Q: What does HSE give for Mg₅BeNiO₈ in Immm?
A: The Be–neighbour distance averaged over the 6 closest atoms is 1.973 Å.